First-principles data

DFT (r2SCAN) gives HfMnRhIr (space group F4̄3m) a nearest-neighbour bond length d(Hf–Ir) of 2.74 Å, a nearest-neighbour bond length d(Hf–Rh) of 2.74 Å and a nearest-neighbour bond length d(Mn–Rh) of 2.74 Å.
r²SCAN+U predicts that SrFe₄Am₃O₁₂ (space group Pm) has a nearest-neighbour bond length d(Fe–O) of 1.97 Å, a nearest-neighbour bond length d(Am–O) of 2.30 Å and a nearest-neighbour bond length d(Sr–O) of 2.46 Å.
DFT (r2SCAN) gives ordered SrCu₃Ga₀.₅Al₀.₅ (space group R3̄m) a nearest-neighbour bond length d(Cu–Ga) of 2.35 Å, a nearest-neighbour bond length d(Cu–Al) of 2.47 Å and a nearest-neighbour bond length d(Sr–Cu) of 3.15 Å.
DFT (r2SCAN) predicts that La3Pd6Zn2 (space group Im-3m) has a nearest-neighbour bond length d(Pd–Zn) of 2.66 Å and a nearest-neighbour bond length d(La–Pd) of 3.01 Å.
r²SCAN+rVV10 gives Ba₄O₃ (space group R3̄m) a nearest-neighbour bond length d(Ba–O) of 2.62 Å.
DFT (r2SCAN) predicts that LiIrPt₂ (space group Cmmm) has a NN Ir–Ir separation of 2.70 Å, a NN Li–Li separation of 2.70 Å and a NN Pt–Pt separation of 2.70 Å.
DFT (r2SCAN) predicts that Ni₁₁As₈ (space group P4₁2₁2) has a nearest-neighbour bond length d(Ni–As) of 2.29 Å.
DFT (r2SCAN) gives VPt₃ (space group Pmmn) a nearest-neighbour bond length d(V–Pt) of 2.70 Å and a NN Pt–Pt separation of 2.73 Å.
DFT (r2SCAN) gives Ba2PtAu (space group Fm-3m) a nearest-neighbour bond length d(Ba–Au) of 3.38 Å and a nearest-neighbour bond length d(Ba–Pt) of 3.38 Å.
r²SCAN+rVV10 gives Tl4Ce3PuSe8 (space group R-3m) a nearest-neighbour bond length d(Pu–Se) of 2.94 Å, a nearest-neighbour bond length d(Ce–Se) of 2.98 Å and a nearest-neighbour bond length d(Tl–Se) of 3.31 Å.
DFT (r2SCAN) gives SrZnAs2 (space group I4/mmm) a nearest-neighbour bond length d(Zn–As) of 2.55 Å, a NN As–As separation of 2.86 Å and a nearest-neighbour bond length d(Sr–As) of 3.19 Å.
DFT (r2SCAN) gives Mo₄Mn (space group I4/m) a NN Mo–Mo separation of 2.65 Å and a nearest-neighbour bond length d(Mo–Mn) of 2.74 Å.
DFT (r2SCAN) predicts that MgCrB₄ (space group Immm) has a NN B–B separation of 1.70 Å, a nearest-neighbour bond length d(Cr–B) of 2.37 Å and a nearest-neighbour bond length d(Mg–B) of 2.38 Å.
DFT (r2SCAN) predicts that TiCrGaC (space group P63mc) has a nearest-neighbour bond length d(Cr–C) of 2.01 Å, a nearest-neighbour bond length d(Ti–C) of 2.09 Å and a nearest-neighbour bond length d(Cr–Ga) of 2.67 Å.
r²SCAN+rVV10 gives C₂₀H₁₇GeN (space group P1̄) a nearest-neighbour bond length d(H–C) of 1.08 Å, a nearest-neighbour bond length d(N–C) of 1.16 Å, a NN C–C separation of 1.39 Å and a nearest-neighbour bond length d(Ge–C) of 1.93 Å.
DFT (r2SCAN) predicts that ZnGa₂Al (space group P4/mmm) has a nearest-neighbour bond length d(Zn–Ga) of 2.81 Å and a nearest-neighbour bond length d(Ga–Al) of 2.84 Å.
r²SCAN+rVV10 predicts that CsCaPmCl₆ (space group P3̄1c) has a nearest-neighbour bond length d(Pm–Cl) of 2.72 Å, a nearest-neighbour bond length d(Ca–Cl) of 2.73 Å and a nearest-neighbour bond length d(Cs–Cl) of 3.44 Å.
r²SCAN+rVV10 gives (H₃O)ClO₄ (space group P2₁/c) a nearest-neighbour bond length d(H–O) of 1.00 Å and a nearest-neighbour bond length d(Cl–O) of 1.43 Å.
DFT (r2SCAN) predicts that SmAg₂Ge₂ (space group I4/mmm) has a NN Ge–Ge separation of 2.41 Å, a nearest-neighbour bond length d(Ag–Ge) of 2.64 Å and a nearest-neighbour bond length d(Sm–Ge) of 3.23 Å.
DFT (r2SCAN) gives BaSr₂F₇ (space group C2/m) a NN F–F separation of 2.16 Å, a nearest-neighbour bond length d(Sr–F) of 2.49 Å and a nearest-neighbour bond length d(Ba–F) of 2.62 Å.
DFT (r2SCAN) predicts that Mg₂ScS₃ (space group P3̄m1) has a nearest-neighbour bond length d(Mg–S) of 2.59 Å and a nearest-neighbour bond length d(Sc–S) of 2.63 Å.
r²SCAN+rVV10 predicts that UIBr6 (space group C2/m) has a nearest-neighbour bond length d(U–Br) of 2.64 Å and a nearest-neighbour bond length d(I–Br) of 2.70 Å.
DFT (r2SCAN) predicts that Rb₂TiF₈ (space group C2/m) has a NN F–F separation of 1.41 Å, a nearest-neighbour bond length d(Ti–F) of 1.86 Å and a nearest-neighbour bond length d(Rb–F) of 2.77 Å.
DFT (r2SCAN) predicts that La4RuIn2 (space group P21/m) has a nearest-neighbour bond length d(La–Ru) of 2.47 Å, a nearest-neighbour bond length d(Ru–In) of 2.81 Å and a NN In–In separation of 3.08 Å.